DFT results

Q: What does SevenNet-0 (machine-learned potential) give for Ga4AsBi3 (space group I-42m, tetragonal)?
A: The lowest Γ-point phonon frequency excluding acoustic modes (imaginary reported as negative) is 48.38 cm-1.

Task: estimate the BEEF-vdW result for SrYPt2Zn2 (space group P-3m1, trigonal).
Answer: mean atomic volume 22.6 Å3/atom

Task: estimate the mBJ result for CaCdO2 (space group R-3m, rhombohedral).
Answer: orientationally averaged effective hole mass (harmonic average) 0.991 m_0

Q: What does rVV10 give for ZrWSe3Te (space group P3m1, trigonal) (at a pressure of 4 GPa)?
A: The density of states within about 0.2 eV of the Fermi energy is 0.568 states/eV per atom.

Task: estimate the rev-vdW-DF2 result for Rb2Ag2ThS4 (space group C2/m, monoclinic) (remark: doubtful).
Answer: orientationally averaged effective hole mass (harmonic average) 0.870 m_0

Task: estimate the r2SCAN result for LaSc2Mg3 (space group P4/mmm, tetragonal).
Answer: density of states within about 0.2 eV of the Fermi energy 1.035 states/eV per atom, direction-averaged Drude plasma frequency 2.624 eV, free-carrier plasma energy in the ab plane 2.750 eV, Drude plasma energy ħω_p along the c axis 2.354 eV, (ρλ)_avg over directions 22.05 10⁻¹⁶ Ω m² and basal-plane ρλ 20.34 10⁻¹⁶ Ω m²

Q: What does r2SCAN give for ScZnGa5 (space group P4/mmm, tetragonal) (at the lattice parameters of YZnGa5)?
A: The e-ph resistivity at 300 K (I ∥ ab) is 27.77 micro-ohm cm, the phonon-limited electrical resistivity ρ_c at 300 K is 27.95 micro-ohm cm, the dimensionless electron–phonon coupling λ_el-ph is 0.910 and the conduction-electron mean free path at 300 K is 4.809 nm.

Task: estimate the PBEsol result for ordered AlAs0.25Sb0.75 (space group P-4m2, tetragonal) (-2% axial strain in the [100] direction).
Answer: E(ε) − E(0) 2.980 meV/atom and axial stress under uniaxial loading (tensile positive) -1.720 GPa